DFT results

Calculations on Pt3Se2Te4 [#8] with r2SCAN yield a density of electronic states g(E) within roughly 0.4 eV on either side of the Fermi level of 0.275 states/eV per atom.